O hopping along O-Si⁴⁺-O at a Si(001)/SiO2 interface, model A (around 20: Si-O-Si 144° and 132°) at +8.0% strain with charge +1
functional: PET-MAD (a learned potential)
reaction energy of the hop: -0.0118 eV
energy barrier for the hop: 0.984 eV